Simulation summary

crystal  symmetry  system  functional  remark  defect formation enthalpy ΔH_f [eV]
YGe  C2/c, #15  C_i[0], supercell of 32 atoms, under germanium-rich conditions  r2SCAN+SOC  doubtful: it includes the strain energy of another functional's geometry  1.84
cubic scandium nitride  -  N_i[0], supercell of 32 atoms, under scandium-rich conditions  DFT-r2SCAN  doubtful: a missing or small moment may come from starting with too little spin, or none  8.69
La2Pd4Al3Si  P-4m2, #115  Vac_Pd[0] (site 1 of 3), 30-atom host supercell, chemical potentials taken from the elemental phases  DFT-HSE06  doubtful: it includes the strain energy of another functional's geometry  2.17
MgPt2Ga  P63/mmc, #194  Vac_Mg[0], 32-atom host supercell, chemical potentials taken from the elemental phases  DFT-HSE06  doubtful: it includes the strain energy of another functional's geometry  3.26
Sn4GeSi7  Cm  neutral Si vacancy (site 2 of 7), 36-atom cell, from the pure elements  DFT-r2SCAN  doubtful: a label or description may not fit the structure that was computed  1.31
ordered Sr0.5Ca0.5PbTe2  P2/m, #10  Vac_Te[0] (next to 1 Ca, 3 Pb and 2 Sr), 32-atom host supercell, chemical potentials taken from the elemental phases  DFT-HSE06  doubtful: it includes the strain energy of another functional's geometry  3.04
TaCuGe2  P4/nmm, #129  Cu_Ta[0], 32-atom host supercell, chemical potentials taken from the elemental phases  MACE-MPA-0 (machine-learned potential)  -  2.05
Ti6PdIn  Pm-3, #200  Ti_Pd[0], 32-atom host supercell, chemical potentials taken from the elemental phases  r2SCAN+SOC  -  2.27
YRhAl4Ge2  R-3m, #166  Al_Ge[0], 32-atom host supercell, chemical potentials taken from the elemental phases  PET-OMAD-S (machine-learned potential)  -  1.42
Rb2NiF4  I4/mmm  neutral Rb vacancy, 28-atom cell, from the pure elements  DFT-r2SCAN  -  4.95
MgBeZn2O4  I-42m  neutral Be-on-Zn antisite, 40-atom cell, from the pure elements  DFT-PBEsol  -  -2.18
MnCu2Al Heusler alloy  Fm-3m  neutral Cu vacancy, 32-atom cell, from the pure elements  PET-OMat-S (machine-learned potential)  -  0.93
SrAuSi  P3m1  neutral Au vacancy, 54-atom cell, from the pure elements  optB88-vdW  doubtful: it includes the strain energy of another functional's geometry  2.25
Ti3Nb3Ir2  Pmm2, #25  Vac_Ti[0] (site 2 of 2), 32-atom host supercell, chemical potentials taken from the elemental phases  r2SCAN+D3(BJ)  -  3.27
ordered Sn0.125Ge0.75Si0.125  Amm2, #38  Vac_Ge[0] (site 3 of 4), 32-atom host supercell, chemical potentials taken from the elemental phases  vdW-DF  doubtful: it includes the strain energy of another functional's geometry  1.80
ordered TaWS3.5Te0.5  P1, #1  Vac_Ta[0] (4-fold site), 24-atom host supercell, chemical potentials taken from the elemental phases  r2SCAN+D3(BJ)  -  4.47
Si4Ge3Sn  Cmm2  neutral Sn vacancy, 32-atom cell, from the pure elements  rSCAN  doubtful: it includes the strain energy of another functional's geometry  2.98
ordered ScTa0.5Nb0.5O4  C2, #5  Vac_Sc[0] (site 1 of 2), 24-atom host supercell, chemical potentials taken from the elemental phases  DFT-r2SCAN  -  14.90
ZrSSe  Pnma, #62  F_i[0], 24-atom host supercell, chemical potentials taken from the elemental phases  DFT-HSE06  doubtful: it includes the strain energy of another functional's geometry  -1.94
Hf2NbS3Te3  P3m1, #156  Vac_Te[0] (site 3 of 3), 36-atom host supercell, chemical potentials taken from the elemental phases  rVV10  -  2.51
In2B2PAs3  Cm, #8  Vac_B[0] (site 1 of 2), 32-atom host supercell, chemical potentials taken from the elemental phases  vdW-DF-cx  doubtful: it includes the strain energy of another functional's geometry  -1.52
BaZnGa  Pnma  neutral Ga vacancy, 24-atom cell, from the pure elements  DFT-HSE06  doubtful: it includes the strain energy of another functional's geometry  0.81
PtNi5Al6  Pmmm, #47  Vac_Ni[0] (site 3 of 3), 24-atom host supercell, chemical potentials taken from the elemental phases  DFT-HSE06  doubtful: it includes the strain energy of another functional's geometry  1.06
Ca5SbP2  I4/mcm  neutral Sb-on-Ca antisite (3-fold site), 32-atom cell, from the pure elements  DFT-r2SCAN  -  1.89